At the B2GP-PLYP-D3(BJ)//ωB97X-D3(BJ) level, O⁻ production by DEA to gas-phase SiO(OH) with Si(OH) as the neutral fragment (remark: not checked against measurements) shows a thermochemical threshold energy at 0 K of 4.31 eV. At the GGA-PBEsol level, Mo-vacancy-assisted migration of Mo-site Mn in body-centered cubic Mo (path: the lowest for long-range travel) (remark: a rival form or path lies close; this method missed its lab check) shows a lowest principal value of the saddle's elastic dipole less the ground state's orientation average (positive if it expands the crystal) of -6.0 eV, a middle principal value of the saddle's elastic dipole less the ground state's orientation average (positive if it expands the crystal) of 0.3 eV and a highest principal value of the saddle's elastic dipole less the ground state's orientation average (positive if it expands the crystal) of 0.4 eV.